{"formula": "OH⁻-induced splitting of GaCl2(H2O)-OGa(OH)2(H2O) (Ga2O3 model cluster) at its Ga–O bond under aqueous conditions", "case": "3 further explicit waters, etchant at 1 mol/L, hydrolysis", "xc": "ωB97M-V/C-PCM//B3LYP-D4", "remark": "this method missed its lab check; the metal has fewer neighbors than in many solids, so may react far more easily than its film; the metal may hold too few waters; ωB97M-V's barriers on metals are below measured ones; forms with a further bridge, which can be much lower, were left out", "effective activation Gibbs energy at 25 °C (maximum rise above the lowest preceding minimum, reactants included) [kJ mol⁻¹]": 23.8, "decadic logarithm of the Eyring–Polanyi rate per bond in s⁻¹ at 25 °C with etchant at 1 mol dm⁻³": 8.6}
{"formula": "OH⁻-induced splitting of Zr(OH)3-OZr(OH)3 (ZrO2 model cluster) at its Zr–O bond under aqueous conditions", "case": "6 further explicit waters, etchant at 1 mol/L, hydrolysis", "xc": "LC-ωPBE-D3(BJ)/SMD//B3LYP-D4", "remark": "this method missed its lab check; the metal has fewer neighbors than in many solids, so may react far more easily than its film; the metal may hold too few waters; ωB97M-V's barriers on metals are below measured ones; forms with a further bridge, which can be much lower, were left out", "effective activation Gibbs energy at 25 °C (maximum rise above the lowest preceding minimum, reactants included) [kJ mol⁻¹]": 44.3, "decadic logarithm of the Eyring–Polanyi rate per bond in s⁻¹ at 25 °C with etchant at 1 mol dm⁻³": 5.0}